Simulation summary

Crystal	Symmetry	Case	Method	IP [eV]
monoclinic BaTi₂O₅ (010) surface	C2/m	BaTi₂O₅-terminated, with BaTi₂O₅ beneath, from the bulk band edges	DFT-r2SCAN	5.4
hexagonal K₂MnF₆ (112̄0) surface	-	terminated by 2 F, with K₂MnF₂ beneath, from the bulk band edges	r2SCAN+U	9.0
tetragonal ordered Cd₀.₅Zn₀.₅GeAs₂ (001) surface	I4̄	terminated by a half layer of CdGe, with 2 As beneath, from the bulk band edges	DFT-r2SCAN	4.5
monoclinic TiWO₄ (100) surface	P2/m	terminated by 2 O, with O and TiW₂ beneath, from the bulk band edges	r2SCAN+U	5.7
double perovskite NiMnIn₂O₆ (010) surface	-	O-terminated, with O and InO beneath, from the bulk band edges	DFT-HSE06	7.0
NiCr2Se4	C2/m	(40-1) surface, ending in Se over Cr, Se and Ni, from the bulk band edges	DFT-r2SCAN	5.7
orthorhombic ordered Ba₂Ge₀.₅Si₀.₅S₄ (100) surface	Pmc2₁	S-terminated, with Ba₂GeS₂ beneath, from the bulk band edges	r2SCAN+rVV10	6.0
monoclinic LaY₁₅O₂₄ (011) surface	C2	terminated by 2 O, with 4 O beneath, from the bulk band edges	DFT-HSE06	6.8